First-principles data

When a Zn atom (bonded to 4 O; 2.80 Å from the defect) at an O vacancy holding two H (charge +2; as one H on metal and a hydroxyl; the missing O was bonded to 2 In and 1 Ga; nearest metals Ga at 1.9 Å, In at 2.0 Å, In at 2.3 Å, Ga at 3.3 Å and Zn at 3.6 Å) in amorphous InGaZnO4 (cooled at 3 K/ps) is calculated with r2SCAN (remark: such values missed their lab check; a learned potential made the glass), the ⁶⁷Zn quadrupole coupling C_Q (eQV_zz/h) is 25.1 MHz and the EFG tensor asymmetry is 0.65.